GaBP2 [P3m1], under uniaxial strain of +1% in the [0001] direction / SCAN / elastic strain energy 1.437 meV/atom / σ_uniaxial (tensile > 0) 3.035 GPa
BaSnO3 [Imma], +1.6% strain along the [001] axis, no transverse cell relaxation / PET-MAD-S 1.6+D3(BJ) (machine-learned potential) (remark: doubtful) / elastic strain energy 3.166 meV/atom / σ_uniaxial (tensile > 0) 4.479 GPa
Sn3SiGe2 [Imm2], -1% biaxial strain in the (001) plane / DFT (PBE) / elastic strain energy 1.538 meV/atom / direction-averaged in-plane stress σip (positive for tension) -0.840 GPa
Ga3ScAl2N6 [P31m], -0.5% biaxial strain in the (0001) plane / PET-OMat-S (machine-learned potential) / elastic strain energy 0.689 meV/atom / direction-averaged in-plane stress σip (positive for tension) -1.878 GPa
Pb2TiSnO6 [Pmm2], ε_biax = -0.75% in the (001) plane / SevenNet-l3i5 (machine-learned potential) / elastic strain energy 0.600 meV/atom / direction-averaged in-plane stress σip (positive for tension) -0.678 GPa
CsRbCl2 [P-3m1], ε_biax = +2% in the (0001) plane / MACE-MPA-0 (machine-learned potential) / elastic strain energy 1.752 meV/atom / direction-averaged in-plane stress σip (positive for tension) 0.322 GPa
Hf2Rh3Zn3 [P4mm], ε_biax = +0.5% in the (001) plane / PET-OMAD-S (machine-learned potential) / elastic strain energy 0.475 meV/atom / direction-averaged in-plane stress σip (positive for tension) 0.993 GPa
AgCrS2 [R3m], ε_biax = -1% in the (0001) plane / PET-OMat-S (machine-learned potential) / elastic strain energy 1.280 meV/atom / direction-averaged in-plane stress σip (positive for tension) -1.125 GPa
CdZn3O4 [Amm2], ε_biax = +1% in the (001) plane / DFT (PBE) / elastic strain energy 0.551 meV/atom / direction-averaged in-plane stress σip (positive for tension) 0.784 GPa
ilmenite-type LiAsO3 [R-3], ε_biax = +0.8% in the (0001) plane / DFT (PBEsol) / elastic strain energy 1.323 meV/atom / direction-averaged in-plane stress σip (positive for tension) 3.220 GPa
zinc blende GaSb, ε_biax = +2% in the (001) plane / r2SCAN meta-GGA / elastic strain energy 5.939 meV/atom / direction-averaged in-plane stress σip (positive for tension) 1.733 GPa
Au2InGaO4 [C2/m], -1% uniaxial strain along [001] / PET-MAD-S 1.6 (machine-learned potential) / elastic strain energy 0.654 meV/atom / σ_uniaxial (tensile > 0) -1.567 GPa